{"compound": "Ag2HfBr6", "space_group": "P-31m", "method": "rVV10", "stiffness matrix element C44 [GPa]": 3.42, "frequency of the highest optical mode at Γ in the computed cell [cm-1]": 183.0, "ν (Hill average)": 0.357}
{"compound": "trigonal LaAu2ZnSi2", "space_group": "No. 164", "method": "DFT (r2SCAN)", "theoretical density [g/cm³]": 9.419, "avg. NN distance r_NN [Å]": 2.654, "unit-cell parameter a [Å]": 4.270, "c lattice constant [Å]": 7.306, "mean distance d_avg of the 10 nearest atoms from the Si site [Å]": 2.891}
{"compound": "Li10N3Br", "space_group": "P-6m2", "system": "+1% biaxial strain in the (0001) plane", "method": "PBEsol+D3(BJ)", "average volume per atom [A^3/atom]": 12.7}
{"compound": "orthorhombic ZrTi7C2N2", "space_group": "No. 44", "method": "DFT (r2SCAN)", "average volume per atom [A^3/atom]": 13.2}
{"compound": "CdZn5S3Se3", "space_group": "P3m1", "method": "DFT (PBEsol)", "electron band mass [m0]": 0.12}
{"compound": "orthorhombic Y5SbP4", "space_group": "No. 71", "method": "SevenNet-l3i5 (machine-learned potential)", "bulk elastic modulus [GPa]": 82}
{"compound": "rhombohedral Sc2SnP", "space_group": "No. 166", "method": "HISS", "calculated VBM–CBM gap [eV]": 0.00}
{"compound": "Y2Zn4AlGa3", "space_group": "C222", "method": "DFT (PBEsol)", "DOS within ~0.2 eV of E_F [states/eV per atom]": 0.221}
{"compound": "rhombohedral Cd2HgZnS4", "space_group": "No. 160", "method": "PET-OMat-S (machine-learned potential)", "bulk elastic modulus [GPa]": 54}
{"compound": "IrB", "space_group": "P63/mmc", "method": "DFT (LDA)", "average volume per atom [A^3/atom]": 10.1}
{"compound": "monoclinic CaSbO2Cl", "space_group": "No. 11", "system": "ε_biax = +1% in the (001) plane", "method": "DFT (r2SCAN)", "lowest Γ-point phonon frequency excluding acoustic modes (imaginary reported as negative) [cm-1]": 85.50, "mean clamped-ion dielectric constant": 3.623, "zero-frequency electronic refractive index (directional average)": 1.903}
{"compound": "monoclinic V4C3", "space_group": "No. 12", "method": "DFT (PBEsol)", "remark": "without LO-TO splitting", "ω_max(Γ) [cm-1]": 734}